crystal & case & method & remark & result \\
\hline
polar orthorhombic (Pca21) ZrO2 with Ca on 3.12% of the cation sites and Ta on 6.25% of the cation sites & stress-free, one quasi-random Zr29Ta2CaO64 cell, single domain, axis 1 the long one and 3 along the polarization as counted from fluorite & r²SCAN+rVV10 & not checked against measurements & piezoelectric constant d33 -2.6 pm/V; piezoelectric constant d31 -2.8 pm/V; piezoelectric constant d32 -3.0 pm/V; piezoelectric constant d15 -2.7 pm/V; piezoelectric constant d24 8.8 pm/V; piezoelectric constant d33,f of a clamped film (along c) -4.41 pm/V \\
HfO2:Sr (Pca2₁, 3.12% cation-site substitution, 1.56% of O sites vacant for charge balance) & polar-phase (001) in-plane lattice, ε_∥ = -2%, this phase in its lowest-energy epitaxial orientation, single quasirandom Hf31SrO63 supercell & HSE06 on r²SCAN+rVV10 geometries & not checked against measurements & energy relative to the polar Pca21 film -34.3 meV per formula unit \\
clean CoSi2(111) surface with Si–Co–Si trilayer termination & C atom (in C8H21N2Si; bonded to 3 H and C; one of 6 alike) of reacted SiH2(NHtBu)2 (split into C8H21N2Si (on Co and Si) and H (on Co and Si)), adsorbed at a surface density of 0.91 × 10¹⁴ per cm² & r²SCAN ΔSCF on r²SCAN+rVV10 geometries & not checked against measurements; other products may be lower & core-level C 1s binding-energy shift (relative to C bonded to 3 H and C in gaseous SiH2(NHtBu)2, after adding the adsorbate-free surface's work function) -0.19 eV; initial-state part of the C 1s shift (relative to C bonded to 3 H and C in gaseous SiH2(NHtBu)2, after adding the adsorbate-free surface's work function) 1.38 eV; final-state (screening) part of the C 1s shift (relative to C bonded to 3 H and C in gaseous SiH2(NHtBu)2, after adding the adsorbate-free surface's work function) -1.57 eV \\
hydrogen interstitial defect in a-In-Ga-O, In/Ga = 1/2 & hydroxyl on Ga and In (O–metal distances 1.94 and 2.13 Å in that order), charge -1, closest O to H outside the hydroxyl at 1.72 Å & r2SCAN meta-GGA & a learned potential made the glass; this method's wavenumbers just missed their lab check & harmonic O-H stretch wavenumber 3314 cm-1; O-H bond length 0.984 Å; Bader charge of H 0.62 e \\